Within transition-state theory on rev-vdW-DF2//r²SCAN+rVV10, the reaction EtOH → OEt* + H* (by O-H scission, with the H going to the surface's N; EtOH = ethanol) on bare cubic TaN(100), distorted (1.54 nm² periodic slab, gas held at 10 Pa) (remark: this method missed its lab check on sticking probabilities; a structure isn't fully relaxed; its electronic state is in doubt; the ideal slab's distortion is peculiar to this cell) is found to have a Arrhenius activation energy of the reaction from the adsorbed state (250 °C) of 0.16 eV, a log10 of the rate constant of the reaction from the adsorbed state in s⁻¹ (250 °C) of 11.2, a log10 of the reverse rate constant in s⁻¹ (250 °C) of 6.1 and a log10 of the forward rate per site in s⁻¹, ignoring the reverse reaction (250 °C) of 4.5.

Within transition-state theory on rev-vdW-DF2//r²SCAN+rVV10, RuO4 adsorbed on a full inhibitor layer of methanesulfonic acid (bound by MeSO3H → CH3SO3* + ½ H2; 5.6 per nm²), less one molecule per cell, on bare TiN(100) (1.78 nm² cell) (remark: not checked against measurements; with estimated vibrations) is found to have a Arrhenius activation energy of molecular desorption (250 °C) of 3.57 eV, a log10 of the rate constant of molecular desorption in s⁻¹ (150 °C) of -25.8, a log10 of the rate constant of molecular desorption in s⁻¹ (250 °C) of -17.6 and a log10 of the rate constant of molecular desorption in s⁻¹ (350 °C) of -12.1.

Within r²SCAN+rVV10, the reaction [CHO2]* + Ru(tmm)(CO)3 → [CHO2]Ru(tmm)(CO)2* + CO (Ru(tmm)(CO)3 = tricarbonyl(trimethylenemethane)ruthenium) at a full inhibitor layer of HCOOH (bound by HCOOH → CHO2* + ½ H2; 6.7 per nm²) on clean (111) surface of copper (1.48 nm² surface unit cell) (remark: not checked against measurements) is found to have a reaction energy (from the separated reactants to the adsorbed products) of 0.68 eV and a reaction energy (from the separated reactants to the separated products) of 0.89 eV.

Within HSE06-D3(BJ)//r²SCAN+rVV10, the reaction C6H6O3P* + H* → C6H6 + HO3P* at a full inhibitor layer of phenylphosphonic acid (bound by PhPO3H2 + OH* → PC6H5O3* + H* + H2O; 3.3 per nm²) on amorphous HfO2 with 6.7×10¹⁴ OH/cm² (1.19 nm² surface unit cell) (remark: r2SCAN+rVV10 missed its lab check on layers' densities and losses; one patch of a glass that a learned potential made) is found to have an activation barrier of 2.77 eV.